crystal & space group & system & functional & remark & specific surface energy [J m⁻²] & observed \\
\hline
ZrTiGe2Si2 & F222 & (110) surface, 4.3 Å film & DFT (PBEsol) & - & 1.43 & - \\
indium(II) telluride(101) slab & I4/mcm, tetragonal & 5.4-Å-thick slab & SevenNet-l3i5 (machine-learned potential) & - & 0.10 & - \\
AuZn(10-10) slab & P6_3/mmc, hexagonal & 3.4-Å-thick slab & DFT (PBEsol) & - & 0.74 & - \\
Ti2CN(010) slab & Pmmn, orthorhombic & 4.2-Å-thick slab & PET-OMAD-S (machine-learned potential) & - & 1.77 & - \\
zincblende aluminium antimonide(110) slab & - & 4.4-Å-thick slab & LAK & doubtful: it includes the strain energy of another functional's geometry & 0.55 & - \\
VCo2NiSi2(010) slab & P2_1/m, monoclinic & 3.5-Å-thick slab & DFT (r2SCAN) & doubtful: it includes the strain energy of another functional's geometry & 2.29 & - \\
CsCdBr3 & P63/mmc & (10-10) surface, 20.5 Å film & revPBE & doubtful: it includes the strain energy of another functional's geometry & 0.06 & - \\
MoCr2Si6(001) slab & C222, orthorhombic & 6.4-Å-thick slab & DFT (PBE) & doubtful & 1.92 & - \\
W4GaS8(001) slab & F-43m, cubic & 9.8-Å-thick slab & DFT (PBEsol) & doubtful: it includes the strain energy of another functional's geometry & 0.64 & - \\
alpha-cristobalite SiO2 & P41212 & (100) surface, 10.2 Å film & non-SCC DFTB (tight binding) & - & 1.10 & SiO2 (amorphous): mean surface energy 0.26 J/m² (296 K, total surface energy (enthalpy), heat of solution) \\
WCrSi4(100) slab & C2/m, monoclinic & 7.7-Å-thick slab & rev-vdW-DF2 & doubtful: it includes the strain energy of another functional's geometry & 2.55 & - \\
hcp zinc metal(10-11) slab & P6_3/mmc, hexagonal & 8.3-Å-thick slab & DFT (PBE) & - & 0.68 & Zn (hcp, P63/mmc): mean surface energy 0.8 J/m² \\
fcc Yb & Fm-3m & (001) surface, 10.7 Å film & LAK & doubtful: it includes the strain energy of another functional's geometry & 0.48 & - \\
Ta2O5 & Pmmn & (010) surface, 19.7 Å film & revTPSS & doubtful: it includes the strain energy of another functional's geometry & 0.74 & - \\
zinc-blende InSb & F-43m & (110) surface, 7.0 Å film & SevenNet-l3i5 (machine-learned potential) & - & 0.31 & - \\
BCT-zinc(II) oxide(100) slab & - & 11.1-Å-thick slab & PET-OMat-S+D3(BJ) (machine-learned potential) & - & 0.83 & - \\